{"compound": "aminated monoclinic HfO2(001), with 3.8 bridging NH2 and 3.8 bridging OH per nm²", "method": "HSE06//r2SCAN+rVV10", "remark": "the surface is metastable, as it has a lower form; a thin slab's edges, which may be those of its other face", "E_VBM vs. vacuum level [eV]": -6.57, "E_CBM (vs. vacuum) [eV]": -1.33}
{"compound": "free-standing monolayer GaSe", "method": "rev-vdW-DF2", "remark": "such values missed their lab check", "E_VBM − E_vac [eV]": -6.02}
{"compound": "free-standing monolayer SnS (puckered)", "method": "r2SCAN+rVV10 + SOC", "remark": "such values missed their lab check", "E_VBM − E_vac [eV]": -4.96}
{"compound": "bare GaP(110)", "method": "r2SCAN+rVV10", "remark": "a thin slab's edges, which may be those of its other face", "E_VBM vs. vacuum level [eV]": -5.57, "E_CBM (vs. vacuum) [eV]": -4.36}
{"compound": "monolayer WS2", "method": "r2SCAN+rVV10", "remark": "a thin slab's edges, which may be those of its other face", "valence band maximum relative to the vacuum level [eV]": -5.95, "conduction band minimum relative to the vacuum level [eV]": -3.98}
{"compound": "free-standing monolayer BiOCl", "method": "DFT-HSE06", "remark": "such values missed their lab check", "E_VBM − E_vac [eV]": -8.18}
{"compound": "free-standing monolayer antimonene (buckled honeycomb)", "method": "rev-vdW-DF2", "remark": "such values missed their lab check", "E_VBM − E_vac [eV]": -4.96}
{"compound": "fluorinated hexagonal La2O3(0001), with 15.0 F per nm²", "method": "HSE06//r2SCAN+rVV10", "remark": "one of several forms of this termination; the surface is metastable, as it has a lower form; a thin slab's edges, which may be those of its other face", "E_VBM vs. vacuum level [eV]": -7.49, "E_CBM (vs. vacuum) [eV]": -2.29}
{"compound": "free-standing monolayer MoS2 (2H) under 2% biaxial compression", "method": "DFT-HSE06", "remark": "such values missed their lab check", "E_VBM − E_vac [eV]": -6.28}
{"compound": "α-cristobalite SiO2(101) with 4.9 Cl per nm²", "method": "HSE06//r2SCAN+rVV10", "remark": "a thin slab's edges, which may be those of its other face", "E_VBM vs. vacuum level [eV]": -9.26, "E_CBM (vs. vacuum) [eV]": -1.52}
{"compound": "monolayer 1T-HfS2", "method": "HSE06+D3(BJ)//r2SCAN+rVV10", "remark": "a thin slab's edges, which may be those of its other face", "valence band maximum relative to the vacuum level [eV]": -7.02, "conduction band minimum relative to the vacuum level [eV]": -4.89}
{"compound": "bare In0.5Ga0.5As(110)", "method": "r2SCAN+rVV10", "remark": "the alloy is an ordered stand-in; a thin slab's edges, which may be those of its other face", "E_VBM vs. vacuum level [eV]": -5.14, "E_CBM (vs. vacuum) [eV]": -4.00}